Calculated properties

At the transition-state theory on HSE06-D3(BJ)//r2SCAN+rVV10 level, the reaction Ru(dmbd)(CO)3 → Ru(dmbd)(CO)2* + CO (Ru(dmbd)(CO)3 = tricarbonyl(2,3-dimethylbutadiene)ruthenium) on methylated amorphous SiO2 (a model of SiOCH), with 2.8 Si-CH3 and 1.4 OH per nm² (1.45 nm² cell, gas at 10 Pa) (remark: r2SCAN+rVV10 missed its lab check on sticking probabilities; one patch of a glass that a learned potential made; the slab may have a lower form) shows an Arrhenius activation energy of the reaction from the adsorbed state at 250 °C of 1.69 eV, a log10[k(250 °C)/s⁻¹] for the adsorbed precursor state reacting of -3.1, a log10 of the reverse rate constant in s⁻¹ at 250 °C of 8.5 and a log10 of the reaction probability per impingement at T = 250 °C of -15.5.